Zr3Ir2RhGa3 (space group P-62m), (10-10) surface, 6.2 Å film by hybrid DFT (HSE06) -> electronic DOS in a window of about ±0.2 eV centered on the Fermi energy 0.680 states/eV per atom
Pt8PdAl2 (space group C2/m), (001) surface, 11.9 Å film by optB88-vdW -> electronic DOS in a window of about ±0.2 eV centered on the Fermi energy 0.833 states/eV per atom
TaAlB (space group Cmcm) by r2SCAN+SOC -> electronic DOS in a window of about ±0.2 eV centered on the Fermi energy 0.314 states/eV per atom
Nb5IrRh4 intermetallic (space group P4/mmm, no. 123), (110) surface, d_slab = 6.0 Å by GAM -> electronic DOS in a window of about ±0.2 eV centered on the Fermi energy 1.076 states/eV per atom
VMo intermetallic, (001)-oriented slab, parent-cubic {100} orientation, thickness of about 12 Å, with replacement of the outermost molybdenum by rhenium by SOGGA -> electronic DOS in a window of about ±0.2 eV centered on the Fermi energy 1.068 states/eV per atom
tantalum tungsten sulfide TaWS4 (space group Pmmn, no. 59), nanosheet, 3 layers thick by DFT (PBEsol) -> electronic DOS in a window of about ±0.2 eV centered on the Fermi energy 0.410 states/eV per atom
YAuSi (space group Pnma), (001) surface, 7.7 Å film by DFT (PBEsol) -> electronic DOS in a window of about ±0.2 eV centered on the Fermi energy 0.612 states/eV per atom
manganese copper germanide Mn3Cu4Ge2 (space group P-62m, no. 189) by hybrid DFT (HSE06) -> electronic DOS in a window of about ±0.2 eV centered on the Fermi energy 0.284 states/eV per atom, spin polarisation of the electronic states near the Fermi level -14.99 %, maximum site-projected spin moment 4.058 Bohr magnetons
lutetium bismuth oxide LuBiO2 (space group R-3m, no. 166), (11-20) surface, d_slab = 5.1 Å by mTASK -> electronic DOS in a window of about ±0.2 eV centered on the Fermi energy 0.116 states/eV per atom
LaY4P5 (space group Immm), (010) surface, 11.4 Å film by DFT (r2SCAN) -> electronic DOS in a window of about ±0.2 eV centered on the Fermi energy 0.025 states/eV per atom
NbW intermetallic, (010)-oriented slab, parent-cubic {100} orientation, thickness of about 11 Å, with replacement of the outermost tungsten by tantalum by DFT (PBEsol) -> electronic DOS in a window of about ±0.2 eV centered on the Fermi energy 1.094 states/eV per atom
Mg4NiCu intermetallic (space group P4/mcc, no. 124), (101) surface, d_slab = 4.0 Å by hybrid DFT (HSE06) (remark: doubtful) -> electronic DOS in a window of about ±0.2 eV centered on the Fermi energy 0.415 states/eV per atom
Ca2In2Bi3 (space group C2/m), (001) surface, 10.5 Å film by EV93 -> electronic DOS in a window of about ±0.2 eV centered on the Fermi energy 0.405 states/eV per atom
barium copper phosphide BaCu4P2 (space group C2/m, no. 12), (110) surface, d_slab = 11.4 Å by DFT (r2SCAN) -> electronic DOS in a window of about ±0.2 eV centered on the Fermi energy 0.316 states/eV per atom
hafnium iridium gallium germanide Hf3Ir3GaGe2 (space group P-62m, no. 189) by r2SCAN+D3(BJ)-ATM -> electronic DOS in a window of about ±0.2 eV centered on the Fermi energy 0.344 states/eV per atom
Ir2ZnGa intermetallic (space group P4/mmm, no. 123), (110) surface, d_slab = 6.4 Å by vdW-DF-C09 -> electronic DOS in a window of about ±0.2 eV centered on the Fermi energy 0.688 states/eV per atom
Sc3Pt2Al intermetallic (space group Immm, no. 71), (100) surface, d_slab = 3.5 Å by HISS+SOC -> electronic DOS in a window of about ±0.2 eV centered on the Fermi energy 0.456 states/eV per atom
Ca3Mg2In2 intermetallic, (001)-oriented slab, ~10 Å thick, indexed on the ordered crystal's axes, outermost Ca replaced by Sr by DFT (PBEsol) -> electronic DOS in a window of about ±0.2 eV centered on the Fermi energy 0.669 states/eV per atom
Ta5Nb4Pd intermetallic (space group P4/mmm, no. 123), (110) surface, d_slab = 9.3 Å by DFT (PBEsol) -> electronic DOS in a window of about ±0.2 eV centered on the Fermi energy 1.091 states/eV per atom
Pd5Au intermetallic (space group C2/m, no. 12), (100) surface, d_slab = 9.0 Å by MVS -> electronic DOS in a window of about ±0.2 eV centered on the Fermi energy 1.885 states/eV per atom
In5NAs3Sb (space group R3m, no. 160) by r2SCAN+SOC -> electronic DOS in a window of about ±0.2 eV centered on the Fermi energy 0.080 states/eV per atom
Sc4Rh2CuZn (space group R-3m) by WC -> electronic DOS in a window of about ±0.2 eV centered on the Fermi energy 0.647 states/eV per atom
YCu4Al2 (space group I4/mmm), (101) surface, 4.0 Å film by DFT (PBEsol) -> electronic DOS in a window of about ±0.2 eV centered on the Fermi energy 0.583 states/eV per atom
L12 Fe3Ga (space group Pm-3m, no. 221), (311) surface, d_slab = 4.3 Å by hybrid DFT (HSE06) -> electronic DOS in a window of about ±0.2 eV centered on the Fermi energy 0.274 states/eV per atom, spin polarisation of the electronic states near the Fermi level -21.05 %, maximum site-projected spin moment 3.183 Bohr magnetons
TiAuAl intermetallic (space group I4mm, no. 107) by r2SCAN+rVV10 -> electronic DOS in a window of about ±0.2 eV centered on the Fermi energy 0.500 states/eV per atom, mean carrier speed at the Fermi energy 4.368 10⁵ m/s
CaMgPt2Al2 intermetallic (space group P-3m1, no. 164), (10-10) surface, d_slab = 15.2 Å by DFT (r2SCAN) (remark: doubtful) -> electronic DOS in a window of about ±0.2 eV centered on the Fermi energy 0.433 states/eV per atom
RuIr4Co3 intermetallic (space group P4/mmm, no. 123), (110) surface, d_slab = 5.6 Å by N12 -> electronic DOS in a window of about ±0.2 eV centered on the Fermi energy 1.852 states/eV per atom, spin polarisation of the electronic states near the Fermi level -18.76 %, maximum site-projected spin moment 1.483 Bohr magnetons
Cu3Si (tricopper silicide), (0001)-oriented slab, around 8 angstroms thick, outermost copper swapped out for palladium by hybrid DFT (HSE06) (remark: doubtful) -> electronic DOS in a window of about ±0.2 eV centered on the Fermi energy 0.342 states/eV per atom
barium platinum boride BaPt4B4 (space group I4/m, no. 87) by HISS -> electronic DOS in a window of about ±0.2 eV centered on the Fermi energy 0.156 states/eV per atom
Ti2AgAl3 (space group Cmmm), (010) surface, 6.2 Å film by DFT (r2SCAN) -> electronic DOS in a window of about ±0.2 eV centered on the Fermi energy 0.951 states/eV per atom
barium scandium arsenide BaScAs (space group P4/nmm, no. 129), (101) surface, d_slab = 15.9 Å by DFT (r2SCAN) -> electronic DOS in a window of about ±0.2 eV centered on the Fermi energy 0.944 states/eV per atom
Hf2ZnIn (space group P4/mmm) by DFT (PBEsol) -> electronic DOS in a window of about ±0.2 eV centered on the Fermi energy 0.837 states/eV per atom, VRH shear modulus G 50.55 GPa, Young's modulus (Voigt–Reuss–Hill average) 132.2 GPa, C11 164.8 GPa, C12 87.56 GPa, C13 93.14 GPa